Simulation summary

## a 4-atom Rh cluster on TiN(111), with a full layer of O in the places of the next N, and H on one O in three, lowest heaped or upright form
r2SCAN+rVV10 results
remark: an idealized termination
min. d(Rh–Rh), intracluster: 2.33 angstrom
shortest bond length to surface O: 2.21 angstrom
qB(cluster): 0.62 e
cluster-projected net spin moment, Hirshfeld scheme: 6.5 μB
cluster adhesion energy referenced to the unrelaxed gas-phase cluster in its supported shape (positive means bound): 2.91 eV

## atomic H adsorbed on Al-terminated RuAl(100) precovered with 14.9 F per nm², 1.07 nm² cell
optB88-vdW//rev-vdW-DF2 results
remark: the same calculation in rev-vdW-DF2 missed its lab check on clean surfaces; the surface itself rearranges
formation energy referenced to gas-phase H2: -0.38 eV
coverage-induced change in adsorption energy from the clean surface (positive if weaker): -0.13 eV

## aluminum (Al) (Fm-3m, cubic), type-B ledge (close-packed, with a triangular microfacet as its riser) on the (111)-oriented surface, one atomic layer in height, derived from (221) without reconstruction, steps separated by terraces of width 8.2 Å
LDA on rescaled PBEsol geometries results
remark: rough, as it depends on the slab's thickness; such dipoles came out smaller than the few measured ones
dipole moment per step-edge period μ_step (positive for a work function decrease): -0.004 D

## W_In-H complex near the a-HfO2/a-In3GaZn2O8 interface, d_int = 3.0 Å (in a-In3GaZn2O8, from interface #1)
TASK results
remark: one site in one model; the glass itself may hold the carrier; the passivant doesn't stay bonded at the defect; the same calculation in HSE06 missed its lab check
Et − Ev (+4/+3), a-In3GaZn2O8: 1.59 eV
Et − Ev (+3/+1), a-In3GaZn2O8: 1.62 eV

## densified a-SiO2, one Ar atom, energetically preferred site in one glass model, centered 2.43 Å from the nearest atom of the unperturbed network, closest approach Ar–O at 2.75 Å
rev-vdW-DF2 on r2SCAN+rVV10 geometries results
remark: not checked against measurements; the glass is a bond-switching model
incorporation energy E_inc (free-gas reference, negative means bound): 0.38 eV

## monoclinic hafnia, substitutional strontium on the hafnium site (SrHf), charge -2, atom: Hf with 7 O at 2.00 to 2.29 Å, 3.3 Å from the defect
r2SCAN ΔSCF results
remark: such values missed their lab check, which had only other elements; the frozen core may make Hf's shifts 10 to 20% too large
Hf 4f binding energy shift with respect to the pristine bulk: -0.62 eV
Hf 4f initial-state CLS vs. defect-free bulk: -0.60 eV
final-state contribution to the Hf 4f core-level shift relative to the perfect crystal: -0.02 eV

## the first intermediate in the aqueous cleavage of the Si-O bond of Si(OSiH3)F2-OSiH3 (a cluster model of SiO2) by water (helped by NH4⁺), 3 further explicit waters, etchant at 1 mol/L, associative path; at this point: adduct
B3LYP-D4/C-PCM results
Si-O bond distance (bond to the leaving group): 1.644 angstrom

## tantalum disilicide (TaSi2) (P6_222, hexagonal), fluorine at an interstitial site (F_i), another low-lying interstitial site, fluorine adjacent to 2 silicon and 1 tantalum atoms, 1.16 Å from the nearest silicon position in the perfect crystal
PBEsol on rescaled r2SCAN geometries results
remark: not checked against measurements
energy above the r2SCAN ground-state configuration (F coordinated by 1 Si and 2 Ta, ZPE not included): 0.11 eV

## gaseous 1-dimethylamino-2-methyl-2-propanol (Hdmamp), C atom (bonded to O and 3 C), isolated gas-phase molecule
r2SCAN ΔSCF on r2SCAN+rVV10 geometries results
C 1s ionization potential (IP, relative to vacuum, aligned to one experimental line): 291.79 eV
C 1s BE shift from C with 4 bonded H neighbors in CH4 vapor: 0.95 eV
C 1s initial-state shift vs. C bound to 4 H in CH4(g): 2.01 eV
final-state contribution to the C 1s core-level shift relative to C bonded to 4 H in gas-phase CH4: -1.06 eV

## gas-phase dissociative electron attachment e⁻ + InMe(NiPr2) → In(NiPr2)⁻ + CH3
r2SCAN-D4//ωB97X-D3(BJ) results
remark: not checked against measurements
thermodynamic threshold energy at 0 K: 0.46 eV

## the aqueous oxidation of the Si-Si bond of SiH2-Si on an edge of a ten-atom cage cut from silicon and capped with H, as on a (100) face (a cluster model of silicon) by peracetic acid, 3 further explicit waters, etchant at 1 mol/L, one-step oxidation
ωB97M-V/C-PCM//B3LYP-D4 results
remark: this method missed its lab check
G_rel of the reactant complex (RC) at 25 °C, with the infinitely separated reactants set to zero: 34.4 kJ mol⁻¹
Gibbs energy of the transition state relative to the separated reactants (2 Si-O bonds form, Si-Si breaks, O-O breaks and H transfer, 25 °C): 138.9 kJ/mol
relative Gibbs energy of the post-reaction complex (25 °C, separated reactants as zero): -438.4 kJ mol⁻¹

## amorphous InGaZnO_x (In/Ga/Zn molar ratio 5/1/3), In atom (bonded to 5 O at 2.05 to 2.32 Å), pristine structure from quench run 1
r2SCAN results
remark: such values missed their lab check, which had only other elements; a learned potential made the glass
indium-115 quadrupolar coupling C_Q: 310 MHz
electric field gradient asymmetry parameter: 0.30